First-principles data

| Formula | Space group | Theory | Result | measured |
|---|---|---|---|---|
| TiMo$_5$N$_6$ | C2/m | PET-OMAD-S (machine-learned potential) | atomic volume 9.7 Å^3/atom | - |
| ScAlO$_3$ | C2/c | DFT-r2SCAN | a-axis length 8.802 angstrom; cell parameter along the b axis 5.143 angstrom; lattice parameter c 5.093 angstrom; ρ 4.229 g cm⁻³; average distance from each atom to its closest neighbor 1.908 angstrom; β (conventional cell) 125.2 degrees | ScAlO3 (perovskite, Pnma): density = 4.28 g/cm³ |